{"compound": "adsorbate-free Ta(110) surface", "system": "ordered monolayer of the sulfonic acid C12H26O3S (R-SO3H → RSO3* + ½ H2, R = dodecyl)", "method": "rev-vdW-DF2", "remark": "this kind of calculation missed its lab check", "grafting density σ with minimum energy per molecule (σ = 3.72, 4.35 or 5.21) [molecules/nm²]": 3.72}